Computed values

Zn(C3H4N2)2(H2O)4²⁺ (aq), octahedral, singlet, ligand bound by 2 ring N, protonated at ring N ×2; ligand, in any protonation state: pyrazole
functional: B3LYP-D4/C-PCM with no outer waters
Zn-N(ring) coordination bond length: 2.081 angstrom
min. Zn–water bond length: 2.155 angstrom
longest Zn–O(aqua) distance: 2.201 angstrom

aqueous [Zn(C2H3N3)(H2O)5]²⁺, octahedral, singlet, ligand bound by 1 ring N, protonated at ring N; ligand, in any protonation state: 1,2,4-triazole
functional: B3LYP-D4/C-PCM with no outer waters
Zn-N(ring) coordination bond length: 2.074 angstrom
min. Zn–water bond length: 2.146 angstrom
longest Zn–O(aqua) distance: 2.154 angstrom